compound  symmetry  method  remark  result
HfIrGa  Pnma, orthorhombic  r2SCAN  -  wavelength (dip in reflectance) 550 nm; reflectance (dip in reflectance) 45 %
AgCoF4  P21/c  r2SCAN+U  -  electron density of states mass 14 m_e; effective density of conduction states at 300 K 1.3e+21 per cm³; distance to the next conduction band of its spin 0.38 eV; hole mass 2.5 m_e; hole density of states mass 4.2 m_e; effective density of valence states at 300 K 2.2e+20 per cm³
LaNi2Pt  R-3m, rhombohedral  r2SCAN  -  nearest neighbours (Ni–Pt) 2.50 Å; nearest neighbours (La–Ni) 2.60 Å
Na3PmDy2Te6  C2/m, monoclinic  HSE06  4f levels left out  calculated band gap 1.74 eV
PtAuSb4  P2_1/c, monoclinic  r2SCAN  -  reflectance (450 nm) 61 %; reflectance (550 nm) 59 %; reflectance (633 nm) 59 %; reflectance (650 nm) 59 %
ZrRhIn  Pnma, orthorhombic  r2SCAN  -  interband ε2 (3 eV) 16; interband ε2 (5 eV) 10
Sr2RhPdBi2  Ibam  r2SCAN+rVV10  -  mean Bader charge (Sr) 1.33 e; mean Bader charge (Rh) -0.67 e; mean Bader charge (Pd) -0.63 e; mean Bader charge (Bi) -0.68 e
Mg3Rh4Si  I4/mmm, tetragonal  r2SCAN  -  absorption of a small sphere in water (400 to 700 nm) 20 μm²/μm³; absorption of a small sphere in water (700 to 1350 nm) 7.1 μm²/μm³
LiPb2NiO6  P1  r2SCAN+U  -  electron effective mass 0.38 m_e
K2Cd3SnP4  Cm, monoclinic  HSE06  -  calculated least direct gap 0.14 eV; calculated band gap with spin-orbit coupling 0.14 eV; calculated least direct gap with spin-orbit coupling 0.14 eV
BaCuF6  P-1, triclinic  r2SCAN  -  electrons per atom (filled shells, Ba 5p) 6.0; band centre from the valence band top (filled shells, Ba 5p) -8.81 eV; electrons per atom (filled shells, Cu 3d) 8.6; band centre from the valence band top (filled shells, Cu 3d) -4.24 eV; electrons per atom (filled shells, F 2p) 5.6; band centre from the valence band top (filled shells, F 2p) -2.04 eV
SrNiGe  Pnma, orthorhombic  r2SCAN  -  states at the Fermi level 0.54 per eV per atom